a-InGaZnO₄ model prepared by cooling at 270 K/ps, In atom (with a share of the trapped electrons; neighbours O at 2.11, 2.19, 2.23 and 2.33 Å; nearest metal Ga at 2.85 Å; 2.25 Å from the defect) at an O vacancy (charge 0; the missing O was bonded to 2 In, 1 Ga and 1 Zn; nearest metals Ga at 1.5 Å, Zn at 2.2 Å, In at 2.3 Å, In at 2.8 Å and Ga at 3.3 Å) by HSE06 ΔSCF on r2SCAN geometries (remark: not checked against measurements; a learned potential made the glass) → core-level In 3d binding-energy shift (relative to its element's mean in the defect-free film) -0.33 eV
hexagonal GaN, Co substituting for Ga, total magnetic moment 5 μB for q = +1 and 4 μB for q = 0 by DD-r2SCAN (remark: such values missed their lab check) → vertical emission energy if radiative (electron capture at charge +1) 2.90 eV, vertical photoionization energy (hole release from charge +1) 0.79 eV